Simulation summary

At the PET-OMat-S (machine-learned potential) level, Zr2Si2TeSe [P4mm] shows a mean atomic volume of 20.8 Å³ per atom.
According to r2SCAN+D3(BJ), a sheet of Ti3VTe8 [R-3m] (1 layer) has a net magnetic moment μ of 0.14 μB per atom.